Calculated properties

1. gallium phosphide, Si on the P site, charge 0, spin 1/2, about Cs symmetry, nucleus: P with 4 Ga at 2.35 to 2.38 Å, 3.84 Å from the atom with the most spin: PBEsol on HSE06 geometries (remark: probably depends on the cell's size; sensitive to the k-mesh; the isotropic part lacks core polarization; in a test radical the isotropic part was over 25% off the all-electron value) isotropic ³¹P hyperfine coupling a 8.68 MHz, axial ³¹P hyperfine coupling b (A∥ = a + 2b) 9.48 MHz